hybrid DFT (HSE06) run on KBrF4 (space group I4/mcm), neutral F vacancy, 24-atom cell, from the pure elements (remark: doubtful: it includes the strain energy of another functional's geometry) finished: defect formation energy = 2.38 eV
DFT (PBEsol) run on HfTa3N6 (space group P21/m), neutral N vacancy (site 5 of 6), 40-atom cell finished: density of states within about 0.4 eV of the Fermi level = 0.227 states/eV per atom
DFT (PBEsol) run on hexagonal Co3PdNi2(11-20) surface (space group No. 187), 6.3 Å thick finished: work function = 4.65 eV
DFT (r2SCAN) run on monoclinic H2CuSe2O6 (space group No. 14), Ag replacing Cu, site fraction 1/4 (remark: not the ground state; doubtful: the cells may be in different spin or electronic states, so their differences needn't come from the stated change) finished: calculated widest gap near the Fermi level = 1.989 eV, calculated gap between filled and empty levels = 0.902 eV
BLYP run on hexagonal Ru2Co(11-20) surface (space group No. 187), 7.9 Å thick finished: work function = 3.78 eV
BEEF-vdW run on VPd3 (space group Pm-3m) finished: net moment = 0.33 μB/atom
r2SCAN+SOC run on trigonal Sc3AgIn2 (space group No. 164), Au replacing Ag, site fraction 1/6 finished: density of states within about 0.4 eV of the Fermi level = 0.730 states/eV per atom
DFT (PBEsol) run on cubic TaWCr2 (space group No. 225), vanadium replacing Cr, site fraction 1/16 finished: substitution energy = -0.07 eV
HISS run on 2H-YCuO2(11-20) surface (space group No. 194), 5.3 Å thick finished: electron affinity = 1.42 eV
r2SCAN+SOC run on SnGe11 (space group R3), Si substituting for Sn, 1 in 4 finished: density of states within about 0.4 eV of the Fermi level = 0.036 states/eV per atom
DFT-LDA run on monoclinic InGa7Se4S4 (space group No. 6), Bi replacing Se (site 3 of 4), site fraction 1/8 (remark: doubtful: it includes the strain energy of another functional's geometry) finished: substitution energy = 2.20 eV
DFT (PBEsol) run on Hf2IrCo2, (100) surface slab, film thickness ~10 Å, plane indexed on the ordered lattice finished: net moment = 0.19 μB/atom
MS-B86bl run on Ag2CrO2 (space group P-3m1), (10-10) surface, 7.6 Å film finished: work function = 4.41 eV
DFT (PBEsol) run on tetragonal Fe3Pt2Ni7 (space group No. 115) finished: density of states within about 0.4 eV of the Fermi level = 0.945 states/eV per atom, spin polarisation near the Fermi level = -57.86 %, shear modulus (Hill average) = 105.7 GPa, Young's modulus (Hill average) = 275.4 GPa, elastic constant C11 = 324.4 GPa, elastic constant C12 = 187.2 GPa
MACE-MPA-0 (machine-learned potential) run on monoclinic Hf3Pd4Ge2Si2 (space group No. 12), neutral O in an interstitial position, 33-atom supercell, elemental reference states finished: defect formation energy = -2.72 eV
DFT (PBEsol) run on tetragonal Ba2Sc2Sb2P (space group No. 139), neutral antisite P on the Sb sublattice, supercell size: 35 atoms finished: density of states within about 0.4 eV of the Fermi level = 0.765 states/eV per atom
hybrid DFT (HSE06) run on Ba2Ag3PdZn4 (space group C222) finished: calculated band gap = 0.00 eV
hybrid DFT (HSE06) run on hexagonal Ti4BiN2S(11-20) surface (space group No. 187), 4.8 Å thick finished: calculated band gap = 0.00 eV
mBJ run on Mg2Cd3Se2Te3 (space group Cm) finished: calculated widest gap near the Fermi level = 2.102 eV, calculated gap between filled and empty levels = 2.102 eV
PBEsol+U run on PuBr3 (space group Cmcm) (remark: doubtful) finished: density of states within about 0.4 eV of the Fermi level = 0.002 states/eV per atom
DFT (PBEsol) run on orthorhombic Fe3B2 (space group No. 71) finished: lattice constant a = 2.920 Å, lattice constant b = 4.491 Å, lattice constant c = 6.511 Å, density = 7.358 g/cm³, mean distance to the nearest neighbour = 1.950 Å, mean distance from Fe to its 4 nearest neighbours = 2.094 Å
PET-OMat-S (machine-learned potential) run on tetragonal EuFe2Si2(101) surface (space group No. 139), 10.9 Å thick finished: surface energy = 1.77 J/m2
DFT (PBEsol) run on U3O8 (space group P-62m) finished: largest spin moment on one atom = 0.565 μB
PET-OMat-S (machine-learned potential) run on orthorhombic Nb(001) surface (space group No. 66), 21.6 Å thick finished: surface energy = 1.81 J/m2; vs experiment: Nb (Im-3m): mean surface energy 2.1 J/m² (high temperature, printed temperature unit doubtful)